Simulation summary

KLaSe2 [R-3m]
functional: r²SCAN+rVV10
volume: 31.8 Å³ per atom

VFe6Al5 [C2/m]
functional: r2SCAN
volume: 12.2 Å³ per atom

monoclinic K₅GaI₆ [C2/m]
functional: r²SCAN+rVV10
formation energy: -1.45 eV per atom

Sc2TiIr3 [P4/mmm]
functional: r2SCAN
calculated band gap: 0.00 eV

MgTi11O20 [Pm]
functional: r²SCAN+U
electron mass (at 6° from [101]): 9.9 m_e
electron mass (along b): 35 m_e

monoclinic TlGdP₂S₆ [P2₁]
functional: r²SCAN+rVV10
mean spins with what they induce (Gd): 7 μB

orthorhombic BaBiO₂I [Cmcm]
functional: r2SCAN
quadrupole coupling size (Bi): 321 MHz
highest NQR line (Bi): 52.5 MHz
field gradient Vzz (O): 5.72 ×10²¹ V/m²
field gradient's asymmetry (O): 0.78
quadrupole coupling size (O): 3.54 MHz
highest NQR line (O): 0.971 MHz

monoclinic Cd₃SeF₄ [Cc]
functional: r2SCAN
energy above hull: 56 meV/atom
cohesive energy: 3.16 eV/atom
density: 5.77 g/cm³

cubic Pt₂AuBi₄ [Fd3̄m]
functional: r²SCAN+rVV10
unscreened plasma energy of free electrons: 3.43 eV
lowest plasmon: 10.59 eV
sunlight absorbed by an opaque piece: 42 %
daylight through a 10 nm film: 16 %
mean interband ε2 from 800 to 2500 nm: 33

monoclinic Pt₂Ag₂Au₃ [C2/m]
functional: r2SCAN
elastic constant (C11): 210 GPa
elastic constant (C12): 120 GPa
elastic constant (C13): 126 GPa
elastic constant (C22): 251 GPa
elastic constant (C23): 137 GPa
elastic constant (C33): 223 GPa

cubic SrMn₃Cr₄O₁₂ [Im3̄]
functional: HSE06
calculated gap of one spin: 4.83 eV

orthorhombic SrZn(AsO₄)(OH) [P2₁2₁2₁]
functional: r2SCAN
electrons per atom (filled shells, Zn 3d): 9.9
band centre from the valence band top (filled shells, Zn 3d): -4.16 eV
electrons per atom (filled shells, H 1s): 0.3
band centre from the valence band top (filled shells, H 1s): -6.26 eV
electrons per atom (filled shells, As 4s): 0.5
band centre from the valence band top (filled shells, As 4s): -8.59 eV

orthorhombic Tl₃At₂Br [Immm]
functional: r²SCAN+rVV10
electron effective mass: 0.29 electron masses

trigonal Ba₃YIr₂O₉ [P3̄m1]
functional: r2SCAN
electrons per atom (filled shells, Ba 5p): 5.9
band centre from the Fermi level (filled shells, Ba 5p): -12.23 eV
electrons per atom (filled shells, Y 4d): 1.3
band centre from the Fermi level (filled shells, Y 4d): -4.09 eV
electrons per atom (filled shells, Ir 5d): 6.5
band centre from the Fermi level (filled shells, Ir 5d): -4.34 eV

tetragonal TaMo₂O₆ [P4₂nm]
functional: GW (G0W0 from HSE06)
calculated band gap: 1.12 eV

orthorhombic Hf₂Fe₅B₄ [Fmmm]
functional: r2SCAN
mean Bader charge (Hf): 1.75 e
mean Bader charge (Fe): -0.08 e
mean Bader charge (B): -0.78 e

Na3PbIn3Br8 [R-3m]
functional: r²SCAN+rVV10
field gradient Vzz (Na): -0.088 ×10²¹ V/m²
field gradient's asymmetry (Na): 0.27
quadrupole coupling size (Na): 0.221 MHz
highest NQR line (Na): 0.112 MHz
field gradient Vzz (Pb): 1.89 ×10²¹ V/m²
field gradient's asymmetry (Pb): 0.00

cubic Ce₂U₂O₇ [Fd3̄m]
functional: HSE06
calculated least direct gap: 0.64 eV

monoclinic LaMn₃Si₂ [C2/m]
functional: r2SCAN
remark: metallic, and in good metals electrons carry most of the heat
bulk over shear modulus: 1.43
longitudinal sound speed: 5.29 km/s
transverse sound speed: 3.19 km/s
mean sound speed: 3.52 km/s
Debye temperature: 400 K
minimum lattice thermal conductivity: 0.94 W/(m K)

monoclinic Rb₂UO₂S₂ [C2/m]
functional: r²SCAN+rVV10
electron effective mass: 9.20 electron masses

cubic V₃Al [Fm3̄m]
functional: r2SCAN
electrons per atom (filled shells, V 3d): 3.9
band centre from the valence band top (filled shells, V 3d): -1.37 eV
electrons per atom (filled shells, Al 3p): 2.7
band centre from the valence band top (filled shells, Al 3p): -2.44 eV

tetragonal CaGa₂Al₆ [P4/mmm]
functional: r2SCAN
states at the Fermi level: 0.34 per eV per atom

BaCaZn [Cmcm]
functional: r²SCAN+rVV10
remark: metallic, and in good metals electrons carry most of the heat
bulk over shear modulus: 1.63
longitudinal sound speed: 2.95 km/s
transverse sound speed: 1.71 km/s
mean sound speed: 1.90 km/s
Debye temperature: 168 K
minimum lattice thermal conductivity: 0.31 W/(m K)

triclinic C₂₄H₃₈N₄NiO₄P₂S₄ [P1̄]
functional: r²SCAN+rVV10
other spins edge below the valence band top: 0.60 eV
other spins edge above the conduction band bottom: 0.02 eV